First-principles data

formula & symmetry & case & theory & remark & result \\
\hline
CuPt-ordered InGaP2 & R3m & -1.5% biaxial strain in the (0001) plane & PBE+D3(BJ) & - & harmonic mean of the directional hole effective masses 0.170 m_0; elastic strain energy 4.985 meV atom⁻¹; direction-averaged in-plane stress σ$_{ip}$ (positive for tension) -2.369 GPa \\
orthorhombic CaSrHf$_2$O$_6$ & Amm2 & - & PBE0@PBE & - & calculated bandgap 6.43 eV \\
monoclinic TiSi$_2$O$_6$ & C2 & - & rVV10 & - & calculated bandgap 4.20 eV \\
hexagonal ferrous selenide & P6$_3$/mmc & ferromagnetic order & DFT-LDA & - & electronic density of states near the Fermi level (within about 0.4 eV) 1.121 states/eV per atom; spin polarization P close to the Fermi level -26.57 %; maximum local spin moment 1.485 μB \\
TiWO5 & Pmn21 & at 10 GPa & r2SCAN meta-GGA & - & calculated min. direct gap 1.732 eV \\
orthorhombic KAg$_2$Cl$_3$ & Immm & - & DFT (PBEsol) & doubtful & harmonic mean of the directional hole effective masses 0.865 m_0 \\
cubic RbPbI3 & Pm-3m & on the lattice of CsPbI3 & WC & - & electron band mass 0.16 m_0 \\
orthorhombic In$_2$GaAlAs$_4$ & Pmm2 & - & PET-MAD-S 1.6 (machine-learned potential) & - & average volume per atom 25.5 Å³/atom \\
tetragonal Mn$_6$CuAlC$_2$ & P4/mmm & - & DFT (PBEsol) & - & net spin moment 1.01 Bohr magnetons per atom \\
tetragonal Ba$_2$ZrPbO$_6$ & P4/mmm & - & WC & - & electron band mass 0.28 m_0 \\
tetragonal HfCrC$_2$ & P4/mmm & - & PET-OMat-S (machine-learned potential) & not the ground state & lowest ω$_{opt}$(Γ) (< 0 if imaginary) -179.1 cm⁻¹ \\
tetragonal SrMgTi$_2$O$_6$ & I4mm & - & rev-vdW-DF2 & doubtful & electron band mass 0.86 m_0 \\